DFT results

Ba2CaSeO6 (Fm-3m) by r2SCAN shifted to the HSE06 gap -> long-wavelength refractive index 1.92, high-frequency relative permittivity 3.69, index of refraction at 589 nm 1.95, Abbe number Vd 47, photon energy at which the direct absorption coefficient reaches 1 μm⁻¹ 4.94 eV, calculated excess of the optical onset over the energy gap 0.68 eV